r2SCAN+rVV10 predicts that monoclinic Li2Pb2S3 (space group C2/c, monoclinic) has a net spin moment of 0.00 μB per atom.
r2SCAN gives tetragonal CoPd2Pt2 (space group I4/mmm, tetragonal) (remark: the magnetic order is undecided) a net spin moment of 0.67 μB per atom.
PBEsol gives hexagonal Ca6Pd2Zn (space group P-62m, hexagonal) a net spin moment of 0.00 μB per atom.
r2SCAN+rVV10 gives tetragonal SrAl2S4 (space group I-4, tetragonal) a net spin moment of 0.00 μB per atom.